CH3NH2 on the Al-terminated (110) surface of Al3Ta by r²SCAN+rVV10//rev-vdW-DF2 (remark: the same calculation in rev-vdW-DF2 missed its lab check) => adsorption energy (negative if bound) -1.19 eV, formation energy (against CH4(g), NH3(g) and H2(g)) -0.04 eV
adsorbed atomic Cl on Co/Si-terminated, (100)-oriented CoSi predosed with O to a coverage of 10.2 × 10¹⁴ atoms/cm², cell cross-section 1.17 nm^2 by RPBE//rev-vdW-DF2 (remark: the same calculation in rev-vdW-DF2 missed its lab check on clean surfaces; the surface itself rearranges; the layer rearranges into a lower form than its reference; the layer has a lower arrangement that the search missed; may include a further rebuilding of the surface) => adsorption energy (negative if bound) -3.41 eV, change in adsorption energy from the clean surface (positive if weaker) -0.40 eV
Al2Me6 adsorbed on α-cristobalite SiO2(101) with 4.9 single silanols per nm², non-dissociative adsorption, θ = 0.61 nm⁻² by RPBE-D3//r²SCAN+rVV10 (remark: the same calculation in r2SCAN+rVV10 missed its lab check; partly dissociated, with a bond stretched by over 18%) => adsorption energy (negative if bound) -0.54 eV
Hf(OiPr)4 adsorbed on 4H-SiC(0001), with one OH on each top Si atom, coverage 0.56 per nm², intact by r²SCAN+rVV10 (remark: not checked against measurements; an idealized termination; counts from the monomer, though the vapour can be largely dimers) => adsorption energy (negative if bound) -1.36 eV
tricarbonyl(1,3-cyclohexadiene)ruthenium adsorbed on hydroxylated anatase TiO2(001), with 4.7 terminal OH per nm², coverage 0.78 per nm², intact by r²SCAN+rVV10 (remark: not checked against measurements; the real surface's reconstruction is left out) => adsorption energy (negative if bound) -0.79 eV
Si2Cl6 on the hydroxylated (-111) facet of monoclinic-phase ZrO2 bearing 4.5 bridging OH nm⁻², non-dissociative adsorption, θ = 0.75 nm⁻² by r²SCAN+rVV10 (remark: not checked against measurements; partly dissociated, with a bond stretched by over 18%; a bond of the surface opens) => adsorption energy (negative if bound) -2.53 eV
Al(CH3CH(CH2)CH3)Cl2 adsorbed on Al-terminated RuAl(100) by r²SCAN+rVV10//rev-vdW-DF2 (remark: the same calculation in rev-vdW-DF2 missed its lab check) => adsorption energy (negative if bound) -2.45 eV, formation energy (against Al(s), CH4(g), HCl(g) and H2(g)) -1.81 eV
atomic H adsorbed on GaN(0001), with three Cl for every four top Ga atoms, 0.95 adsorbates per nm² by HSE06-D3//r²SCAN+rVV10 (remark: not checked against measurements; the slab has an unscreened polarization field; a bond of the surface opens) => adsorption energy (negative if bound) -0.82 eV, adsorption energy (against half a free H2 molecule) 1.45 eV
adsorbed NH3 on Si-terminated C54-TiSi2(111) by optB88-vdW//rev-vdW-DF2 (remark: the same calculation in rev-vdW-DF2 missed its lab check) => adsorption energy (negative if bound) -0.69 eV
RuCp2 adsorbed on Si(100)-(2×1), with one F on each dimer atom, coverage 0.85 per nm², intact by RPBE-D3//r²SCAN+rVV10 (remark: not checked against measurements; the gap nearly closes, so it's sensitive to the cell and method) => adsorption energy (negative if bound) -0.32 eV
Si2H6 adsorbed on Si-terminated tetragonal MoSi2(112) precovered with 16.9 Si per nm², 1.24 nm² cell by optB88-vdW//rev-vdW-DF2 (remark: the same calculation in rev-vdW-DF2 missed its lab check on clean surfaces; the surface itself rearranges; the layer rearranges into a lower form than its reference; the layer has a lower arrangement that the search missed) => adsorption energy (negative if bound) -0.53 eV, change in adsorption energy from the clean surface (positive if weaker) -0.06 eV
iPrOH adsorbed on bare Ge(100), with buckled dimers (p(2×2)), non-dissociative adsorption, θ = 0.78 nm⁻² by RPBE-D3//r²SCAN+rVV10 (remark: the same calculation in r2SCAN+rVV10 missed its lab check) => adsorption energy (negative if bound) -0.68 eV